Calculated properties

melt-quenched amorphous InGaZnO4 (quench rate 270 K/ps), metal with a share of the trapped electrons at an O vacancy (charge 0)
functional: HSE06 on r²SCAN geometries
remark: such values missed their lab check, which had only other elements; a learned potential made the glass; some sites aren't minima in HSE06; some sites include a lasting rearrangement of the glass
¹¹⁵In C_Q magnitude (mean of 28 In sites): 258 MHz
minimum magnitude of the ¹¹⁵In quadrupolar coupling constant C_Q over 28 In sites: 129 MHz
largest ¹¹⁵In NMR quadrupolar coupling magnitude C_Q among 28 sites where the atom in question is indium: 421 MHz
1σ width of the distribution of indium-115 quadrupolar coupling (C_Q) magnitudes over 28 In sites: 87 MHz
¹¹⁵In C_Q magnitude (mean of the 5 sites with 3 O neighbors): 327 MHz
¹¹⁵In C_Q magnitude (mean of the 16 sites with 4 O neighbors): 242 MHz